Computed values

amorphous InGaZnO4, Zn atom (neighbours O at 1.90, 1.99, 1.99 and 2.00 Å; nearest metal Ga at 3.15 Å; 2.29 Å from the defect) at interstitial H (charge +1; as a hydroxyl; nearest metals Zn at 2.3 Å, Zn at 2.3 Å, Zn at 2.6 Å, Zn at 2.6 Å and In at 2.8 Å); HSE06 on r2SCAN geometries (remark: such values missed their lab check; a learned potential made the glass); nuclear quadrupole coupling constant C_Q of ⁶⁷Zn 28.0 MHz; EFG tensor asymmetry 0.75